First-principles data

compound & symmetry & system & method & remark & result \\
\hline
In5Ga2AsSb6 & Cm & neutral Sb vacancy (site 1 of 6), 42-atom cell & r2SCAN & - & average outward relaxation of the first-neighbor shell around the defect -0.388 angstrom; maximum host-atom displacement 0.602 angstrom \\
CaLaCuSSe2 & No. 63 & neutral Cu vacancy (V_Cu), 36-atom host supercell & BEEF-vdW & - & calculated widest band gap in the vicinity of the Fermi level 1.370 eV; calculated HOMO-LUMO gap 0.000 eV \\
LiYbPb & P-6m2 & (11-20) surface, 7.3 Å film & PBEsol & - & calculated energy band gap 0.00 eV \\
GaAl3AsSb3 & P3m1 & (11-20) surface, 8.5 Å film & r2SCAN & - & surface energy 0.52 J/m2 \\
LaCu2(110) & No. 141 & film 12.7 angstroms in thickness & PBEsol & - & D(E) averaged from about 0.2 eV below to about 0.2 eV above EF 0.704 states/eV per atom \\
Y4InS2 & No. 11 & neutral Y interstitial (Y_i), 28-atom supercell, referenced to the pure elements & BEEF-vdW & doubtful: it includes the strain energy of another functional's geometry & defect formation enthalpy ΔHf 3.57 eV \\
BaLaZnNbO6 & No. 1 & neutral O vacancy (V_O) (site 1 of 6), 40-atom host supercell & HSE06 & - & maximum host-atom displacement 0.699 angstrom \\
Zr2InAl(100) & No. 119 & film 10.4 angstroms in thickness & LDA & - & D(E) averaged from about 0.2 eV below to about 0.2 eV above EF 0.856 states/eV per atom \\